Crystal & Symmetry & Case & Theory & Density of states within about 0.4 eV of the Fermi level [states/eV per atom] \\
\hline
Nb$_{6}$InS$_{8}$ & P3, no. 143 & Se$_{S}$ center (site 4 of 4), 12.5% Se & optB88-vdW & 0.342 \\